Calculated properties

Crystal & Space group & Theory & Largest electro-optic tensor element r$_{ij}$ [pm/V] & Maximum electro-optic figure of merit n³r [pm/V] & Maximum electro-optic figure of merit n³r/ε (ε along the field) [pm/V] \\
\hline
F6 K1 Nb1 & P4$_{2}$/mcm & r²SCAN & 0.00 & 0.00 & 0.00 \\
Ga1 O6 Rh1 Zn3 & R3m & r²SCAN & 0.75 & 8.41 & 0.84 \\
Bi2 Ca1 O6 Pd1 & R3 & r²SCAN & 18.6 & 328 & 8.57 \\
Al1 F6 Li3 & Pna2$_{1}$ & r²SCAN & 0.24 & 0.65 & 0.09 \\